First-principles data

adsorbed CH3N(CH2)CH3 on Pt(111) / rev-vdW-DF2 / net Bader charge on the adsorbate: 0.22 e / work function change on adsorption (one adsorbate per 1.29 nm²): -1.13 eV / highest harmonic wavenumber of the adsorbate: 3042 cm-1
gas-phase dissociative electron attachment e⁻ + ZnEtI → ZnEt⁻ + I / ωB97M-V//ωB97X-D3(BJ) (remark: not checked against measurements) / thermochemical threshold energy at 0 K: 2.60 eV